{"formula": "CdCl2F2Rb2", "sg": "#139", "case": "at 4.5 GPa", "xc": "AM05", "theoretical minimum vertical band gap [eV]": 4.193}
{"formula": "CoHfNiSi3", "sg": "#160", "case": "at 2 GPa", "xc": "r²SCAN+rVV10", "density of states N(E) averaged over approximately E_F ± 0.2 eV [states/eV per atom]": 0.312}
{"formula": "Ag2GeS4Sr", "sg": "#23", "xc": "PET-OMat-S (machine-learned potential)", "lowest zone-centre optic mode frequency (negative when imaginary) [cm^-1]": 50.87}
{"formula": "Ga2MnO4", "sg": "#82", "xc": "r²SCAN", "CBM effective mass [m_0]": 0.30}
{"formula": "BiSc3Se4Te2", "sg": "#8", "xc": "LDA", "theoretical minimum vertical band gap [eV]": 0.679}
{"formula": "ordered Hf0.5Ti0.5O2", "sg": "#31", "xc": "GGA-PBEsol", "V/N [Å³/atom]": 12.7}
{"formula": "BiFTe", "sg": "#156", "case": "+1.6% uniaxial strain along [11-20]", "xc": "LDA", "remark": "doubtful: it relaxed to a cell whose proportions differ from the given one's by over 8%", "E_strain [meV/atom]": 1.128, "uniaxial stress σ (positive in tension) [GPa]": 0.992}
{"formula": "C4HfNbTa2", "sg": "#25", "xc": "PET-OMAD-S (machine-learned potential)", "lowest zone-centre optic mode frequency (negative when imaginary) [cm^-1]": 91.75}